- ScAlP2 in P4/mmm: r2SCAN meta-GGA DOS near EF (about ±0.2 eV) 0.142 states/eV per atom
- YTe in P-6m2, +1.5% biaxial strain in the (0001) plane: DFT (PBE) DOS near EF (about ±0.2 eV) 1.384 states/eV per atom, avg. Fermi velocity vF 2.615 10⁵ m/s, energy difference ΔE with respect to the unstrained lattice 3.750 meV per atom, average in-plane stress (tensile positive) 1.419 GPa